First-principles data

compound  system  theory  lowest zone-centre optic mode frequency (negative when imaginary) [cm^-1]
SnSe  sheet  PET-OMat-S (machine-learned potential)  43.51